Calculations on Ag2InAlS2Se2 (P1) with HISS yield an aggregate shear-wave velocity VS of 1.978 km/s and a Debye temperature from elastic constants of 228.3 K.